{"compound": "amorphous In-Ga-Zn oxide (In:Ga:Zn = 1:3:6)", "system": "Zn atom (neighbours O at 1.95, 2.00, 2.02 and 2.10 Å; nearest metal Ga at 2.61 Å; 1.98 Å from the defect) at an O vacancy (charge +1; the missing O was bonded to 1 Ga and 3 Zn; nearest metals Ga at 1.6 Å, Zn at 2.0 Å, Zn at 2.0 Å, Zn at 2.6 Å and Zn at 3.5 Å)", "method": "HSE06 on r²SCAN geometries", "remark": "a learned potential made the glass; this form is never the stable one in HSE06", "s-orbital spin population in the atom's PAW sphere [electrons]": -0.002, "on-site p spin magnetisation within the PAW radius [electrons]": 0.000, "l = 2 spin population in the atom's PAW augmentation sphere [electrons]": 0.004}
{"compound": "w-Al0.67Sc0.33N with Zn at 12.5% of the metal sites and charge-balancing vacancies at 4.17% of the N sites", "system": "zero stress, single Al26Sc16Zn6N46 SQS, lowest-energy unconstrained switching path found, 48 f.u. reversed", "method": "HSE06 on r²SCAN+rVV10 geometries", "remark": "not checked against measurements", "switching barrier Eb [meV per formula unit]": 36.8}
{"compound": "rutile SnO2", "space_group": "P42/mnm", "system": "N on O's site next to a vacancy of O, charge +2, spin 1/2, about C2v symmetry, nucleus: Sn with 5 O at 2.03 to 2.06 Å and 1 N at 2.25 Å, 2.25 Å from the atom with the most spin", "method": "DD-PBE0 on HSE06 geometries", "spin density integrated over the atom's Voronoi cell [electrons]": -0.004}
{"compound": "bare W(110) surface", "system": "tricarbonyl(cycloheptatriene)molybdenum adsorbed on a full inhibitor layer of aniline (bound by aniline → C6H6N* + ½ H2; 2.0 per nm²), less one molecule per cell,, simulation cell cross-section 1.48 nm²", "method": "rev-vdW-DF2//r²SCAN+rVV10", "remark": "not checked against measurements; the adsorbed molecule has taken so much charge that it has all but reacted", "adsorption energy of the intact molecule, negative when bound [eV]": -5.19}
{"compound": "O atom loss from gaseous RhOF to form RhF", "method": "CCSD(T)//ωB97X-D3(BJ)", "remark": "not checked against measurements; some of this molecule's thresholds have a large triples correction", "bond dissociation energy at 0 K [eV]": 4.29}
{"compound": "a-InGaZnO4 (cooling rate 270 K/ps)", "system": "In atom (bonded to 5 O; 3.98 Å from the defect) at an O vacancy (charge 0; the missing O was bonded to 1 In, 1 Ga and 2 Zn; nearest metals In at 1.6 Å, Zn at 1.8 Å, Ga at 2.3 Å, Zn at 2.8 Å and Ga at 3.4 Å)", "method": "r2SCAN meta-GGA", "remark": "such values missed their lab check, which had only other elements; a learned potential made the glass", "quadrupole coupling constant C_Q of ¹¹⁵In [MHz]": 233, "EFG asymmetry parameter η": 0.39}
{"compound": "reaction Ti(cyclo[CCHCHCHCH])(N(CH3)2)3* → Ti(N(CH3)2)3* + cyclo[CCHCHCHCH]* on Si-terminated C49-TiSi2(021) (axes a < c < b)", "method": "RPBE//rev-vdW-DF2", "remark": "this method puts whole depositions too far uphill", "reaction energy with each species adsorbed separately [eV]": -0.02}
{"compound": "the Sc adatom on Al/Sc-terminated L12 Al3Sc(100)", "system": "ideal cut, lowest-energy termination", "method": "PBEsol + transition-state theory with r²SCAN vibrations", "remark": "the same calculation in r2SCAN missed its lab check on pure metals' adatoms; uses lower magnetic states in which it wasn't relaxed", "log10 of the defect diffusivity in cm²/s at 300 °C": -5.7, "log₁₀ δD (surface mass transport, cm³/s, 100 °C, stoichiometric)": -49.4, "log₁₀ δD (surface mass transport, cm³/s, 300 °C, stoichiometric)": -35.4, "log₁₀ δD (surface mass transport, cm³/s, 400 °C, stoichiometric)": -31.5}
{"compound": "the reaction SiH3Cl* → SiH3* + Cl* on Si-terminated tetragonal WSi2(112)", "method": "RPBE//rev-vdW-DF2", "ETS − E(gas-phase reactant) [eV]": 0.60}
{"compound": "clean Si(001)-(2×1) apart from the reaction site", "system": "reaction Si2H5* → SiH2* + SiH3* (decomposition of an adsorbed fragment; the group's SiH3 moves to a surface Si atom that is three or more bonds from its site, and its Si atom bonds to a surface Si atom that is bonded to its site) at neighbouring atoms of two dimers in one row (Si-Si2H5 and Si-H), periodic surface cell, 2.36 nm²", "method": "r²SCAN+rVV10", "remark": "a bare dimer is flat rather than buckled in some state", "zero-point energy correction to the reaction energy [eV]": 0.00}
{"compound": "the gas-phase reaction TiI(OMe)3 → TiI(OMe)2 + OMe", "method": "a collision-limit estimate on PBE0-D3(BJ)", "remark": "not checked against measurements", "upper-bound log10 k(p→∞) at 200 °C, with k in s⁻¹": -21.7, "upper-bound log10 k(p→∞) at 300 °C, with k in s⁻¹": -14.5, "upper-bound log10 k(p→∞) at 400 °C, with k in s⁻¹": -9.4}
{"compound": "CdS", "space_group": "P63mc", "system": "Cu on Cd's site at the I2 stacking fault on (0001), charge -1", "method": "PBEsol on r²SCAN geometries", "remark": "not checked against measurements", "dopant segregation energy at the site closest to the fault plane, taken from the side of the polar fault with the lower dopant energy, negative values meaning segregation is favored [eV]": 0.017, "dopant segregation energy at the most favorable site near the fault, taken from the side of the polar fault with the lower dopant energy, negative values meaning segregation is favored [eV]": 0.002}
{"compound": "rhombohedral AlF3", "system": "fluorine-site boron", "method": "DD-RSH-CAM", "remark": "this charge state isn't settled", "distance between B and its nearest neighbor F in the +4 charge state [Å]": 1.36, "boron displacement from the lattice site in the +4 charge state [Å]": 1.97, "distance between B and its nearest neighbor F in the +2 charge state [Å]": 1.32, "boron displacement from the lattice site in the +2 charge state [Å]": 1.32, "distance between B and its nearest neighbor F in the +1 charge state [Å]": 1.35, "boron displacement from the lattice site in the +1 charge state [Å]": 0.94}
{"compound": "F at the Σ5 (001) twist grain boundary in fcc Ir", "system": "one solute atom per 0.74 nm²", "method": "r2SCAN meta-GGA", "remark": "not checked against measurements", "surface segregation energy from a substitutional site in bulk Ir, solute at its most stable site on either fracture surface (negative if bound) [eV]": -4.68}
{"compound": "monoclinic Ga2O3", "system": "oxygen-site nitrogen next to oxygen-site carbon, charge 0, spin 1/2, on the O site with 3 Ga at a mean 1.87 Å and the O site with 3 Ga at a mean 1.87 Å, about Cs symmetry, nucleus: N with 1 C at 1.43 Å and 3 Ga at 1.97 to 2.06 Å, part of the defect, 1.43 Å from the atom with the most spin", "method": "HSE06 hybrid DFT", "remark": "this charge is never the stable one", "principal component of A(¹⁴N) with the smallest absolute value [MHz]": -4.66, "nitrogen-14 hyperfine interaction tensor eigenvalue with the middle absolute value [MHz]": -4.72, "¹⁴N HFC tensor principal value of greatest magnitude [MHz]": 18.9, "core-polarization contribution to the ¹⁴N isotropic hyperfine coupling constant [MHz]": -7.29}
{"compound": "cubic RhZn", "space_group": "Pm-3m", "system": "at the r2SCAN equilibrium geometry", "method": "LAK + Boltzmann transport with a constant mean free path", "remark": "not checked against measurements", "[ρ(B) − ρ(0)]/ρ(0) (orbital, B ⊥ J, mean of three axes, Bλ = 100 T nm) [%]": 0.20, "[ρ(B) − ρ(0)]/ρ(0) (orbital, B ⊥ J, mean of three axes, Bλ = 1000 T nm) [%]": 8.8, "relative resistivity change from orbital motion in a longitudinal magnetic field, averaged over three axes at Bℓ = 100 T nm [%]": 0.075, "relative resistivity change from orbital motion in a longitudinal magnetic field, averaged over three axes at Bℓ = 1000 T nm [%]": 2.0}
{"compound": "gaseous CoCl2(NMe3)", "system": "name: dichloro(trimethylamine)cobalt", "method": "ωB97X-D3(BJ)", "maximum Hirshfeld spin population on a single Cl atom": 0.13, "Hirshfeld spin population on the trimethylamine ligand": 0.09}
{"compound": "an O vacancy in a stack of amorphous SiO2 between W(110) electrodes with 1.8 more O per nm²", "system": "6.0 Å from the electrode's outer plane at interface 2, in the amorphous SiO2, at a site bonded to 2 Si, 8.8×10¹³ per cm²", "method": "r2SCAN meta-GGA", "remark": "one site in one model; not checked against measurements", "formation energy at the metal gate Fermi level, chemical potential from O2 molecules [eV]": 5.58, "energy to transfer this site's O into an inner interstitial site of the electrode (negative if energetically favourable) [eV]": 5.99, "energy change on moving this site's O atom to the closer interface (negative if energetically favorable) [eV]": 1.46}
{"compound": "CuAu-I GaAlAs2", "system": "gallium-site erbium, chemically ordered alloy, growth conditions giving the lowest formation energy, Δμ(Er) = -2.62 eV, Δμ(Ga) = 0 eV with respect to elemental Er and Ga", "method": "r²SCAN with HSE06 band edges", "remark": "the defect may not keep this charge in a larger cell; the guest's 4f shell is frozen; not checked against measurements", "defect formation energy at the valence band maximum (q = -1) [eV]": 4.45}
{"compound": "gas-phase DEA pathway of Co(CO)2(NO) with Co(CO)2⁻ as the ionic fragment and NO as the neutral fragment", "method": "r²SCAN-D4//ωB97X-D3(BJ)", "remark": "not checked against measurements; a ground state's spin is unsure", "0 K thermochemical limit for the reaction [eV]": 1.40}
{"compound": "gas-phase dissociative electron attachment e⁻ + Ti(vinyl)(OMe)3 → Ti(OMe)3 + C2H3⁻", "method": "B2GP-PLYP-D3(BJ)//ωB97X-D3(BJ)", "remark": "not checked against measurements", "0 K thermochemical limit for the reaction [eV]": 2.28}
{"compound": "the gas-phase ligand exchange NbI5 + SiH2Cl2 → NbClI4 + SiH2ClI", "method": "PBE0-D3(BJ)//ωB97X-D3(BJ)", "remark": "not checked against measurements", "reaction enthalpy ΔHr (298 K) [kJ mol⁻¹]": 8.2}
{"compound": "hydroxylated α-cristobalite SiO2(101) with 4.9 single silanols per nm²", "system": "etch step (*O)3SiF + HCl(g) → (*O)2SiClF + *OH (HCl breaking the Si-O back bond), 1.63 nm^2 surface supercell", "method": "r²SCAN+rVV10", "remark": "not checked against measurements", "pre-reaction adsorption energy, negative for a bound state [eV]": -0.49, "reaction energy from the separated reactants to the product [eV]": 0.76, "reaction energy from the separated reactants to the product, at the best site found [eV]": 0.08}
{"compound": "the gas-phase dissociative ionization e⁻ + InBr3(PMe3) → InBr2(PMe3) + Br⁺ + 2 e⁻", "method": "r²SCAN-D4//ωB97X-D3(BJ)", "remark": "not checked against measurements", "0 K thermochemical limit for the reaction [eV]": 15.28}
{"compound": "hexagonal LuRu3B2", "space_group": "P6/mmm", "method": "LAK", "remark": "not checked against measurements; the lattice has imaginary phonons at 295 K in one or more functionals", "product of bulk resistivity and electron mean free path for current along a, with constant mean free path [×10⁻¹⁶ Ω m²]": 13.5, "(ρ₀λ)_c, constant mean free path [×10⁻¹⁶ Ω m²]": 8.36, "product of bulk resistivity and electron mean free path, averaged over current directions, with constant mean free path [×10⁻¹⁶ Ω m²]": 11.2}
{"compound": "ionizing electron–Pt(CO)2(NH3) collision producing Pt(CO)(NH3) + CO⁺ + 2e in the gas phase", "method": "PBE0-D3(BJ)//ωB97X-D3(BJ)", "remark": "not checked against measurements", "0 K thermochemical limit for the reaction [eV]": 14.76}
{"compound": "amorphous In-Ga-Zn oxide (In:Ga:Zn = 4:1:1)", "system": "In atom (bonded to 5 O; 2.77 Å from the defect) at an O vacancy (charge +2; the missing O was bonded to 3 In and 1 Zn; nearest metals Zn at 2.1 Å, In at 2.4 Å, In at 2.7 Å, In at 2.8 Å and Ga at 3.2 Å)", "method": "HSE06 on r²SCAN geometries", "remark": "such values missed their lab check, which had only other elements; a learned potential made the glass; includes a lasting rearrangement of the glass", "quadrupole coupling constant C_Q of ¹¹⁵In [MHz]": 258}
{"compound": "gas-phase dissociative ionization e⁻ + AsH2(OiPr) → AsH2 + OiPr⁺ (rearranged) + 2 e⁻", "method": "PBE0-D3(BJ)//ωB97X-D3(BJ)", "remark": "not checked against measurements", "0 K thermochemical limit for the reaction [eV]": 8.36}
{"compound": "gas-phase reaction NbCl2 → NbCl + Cl", "method": "a collision-limit estimate on ωB97M-V//PBE0-D3(BJ)", "remark": "not checked against measurements", "upper-bound log10 k(p→∞) at 200 °C, with k in s⁻¹": -37.9, "upper-bound log10 k(p→∞) at 300 °C, with k in s⁻¹": -28.4, "upper-bound log10 k(p→∞) at 400 °C, with k in s⁻¹": -21.8}
{"compound": "Cl⁻ + Zn(OSiH3)⁺ ion-pair channel of gas-phase ZnCl(OSiH3) under electron impact", "method": "PBE0-D3(BJ)//ωB97X-D3(BJ)", "remark": "not checked against measurements", "0 K thermochemical limit for the reaction [eV]": 9.64}
{"compound": "Si-terminated bare CoSi2(111) surface (outermost trilayer Si-Co-Si)", "system": "C atom (bonded to 2 O and C, and to Si of the surface) of intact adsorbed CF3COOH, 0.91 nm⁻² coverage", "method": "r²SCAN ΔSCF on r²SCAN+rVV10 geometries", "remark": "not checked against measurements; at best metastable, as a reacted form is lower", "C 1s XPS chemical shift vs. C bonded to 2 O and C in CF3COOH vapor with the adsorbate-free substrate's work function added [eV]": -3.86, "C 1s BE shift due to initial-state effects (reference: C attached to 2 O and one other C in an isolated CF3COOH molecule, after addition of the work function of the surface without adsorbate) [eV]": 0.12, "final-state contribution ΔE_final to the C 1s BE shift from C bonded to 2 O and C in gaseous CF3COOH (vacuum-referenced by adding the adsorbate-free surface's work function) [eV]": -3.98}
{"compound": "CH3CH2CH2(ads) → CH3CH2CH(ads) + H(ads) on the Ru(0001) surface", "method": "harmonic transition-state theory on optB88-vdW//rev-vdW-DF2", "remark": "the same calculation in rev-vdW-DF2 missed its lab check on barriers", "log10(kf/s⁻¹) at 200 °C": 11.3, "log10(kf/s⁻¹) at 300 °C": 11.7, "log10(kf/s⁻¹) at 400 °C": 11.9, "log10 of the reverse rate coefficient in s⁻¹ per surface site at 300 °C, for unit coverages of the reacting species": 6.6}